Simulation summary

Q: What does r2SCAN+rVV10 on rev-vdW-DF2 geometries give for an ordered monolayer of the alcohol C4H10O (R-OH → RO* + ½ H2, R = butyl) on bare Co(0001) (4.76 molecules per nm², 1 per cell) (remark: not checked against measurements; uncertain by about 0.2 μB)?
A: The change in the ferromagnetic slab's spin moment on coating is 0.4 μB per molecule.